First-principles data

B3 ZnO
functional: revPBE
calculated smallest direct gap: 0.755 eV
experiment: band gap = 3.27 eV (zinc blende)

BAlPSb (space group P3m1, #156)
functional: HSE06 hybrid DFT
calculated smallest direct gap: 1.814 eV